Calculated properties

calcium gold aluminum silicide Ca3AuAl3Si2 (P-62m)
functional: DFT (r2SCAN)
solar absorptance at zero transmittance: 45 %
VLT (10 nm film): 15 %
width of the hyperbolic region: 0.00 eV
average interband ε₂ between 800 and 2500 nm: 15

TaAs (tantalum arsenide) (I41md)
functional: DFT (r2SCAN)
solar absorptance at zero transmittance: 51 %
VLT (10 nm film): 24 %
width of the hyperbolic region: 0.00 eV
average interband ε₂ between 800 and 2500 nm: 27

silver copper selenide AgCu3Se2 (C2/m)
functional: DFT (r2SCAN)
solar absorptance at zero transmittance: 60 %
VLT (10 nm film): 33 %
width of the hyperbolic region: 0.00 eV
average interband ε₂ between 800 and 2500 nm: 6.8

AgInSe2 (R3m)
functional: r2SCAN+rVV10
solar absorptance at zero transmittance: 77 %
VLT (10 nm film): 65 %
width of the hyperbolic region: 0.04 eV
average interband ε₂ between 800 and 2500 nm: 2.6